DFT results

Q: What does DFT (PBE) give for ordered Hg₀.₇₅Zn₀.₂₅ (Fm-3m, No. 225)?
A: The DOS near EF (about ±0.2 eV) is 0.302 states/eV per atom.

Task: estimate the DFT (PBE) result for YHF (F-43m, No. 216) (at 4 GPa).
Answer: volume 12.7 A^3/atom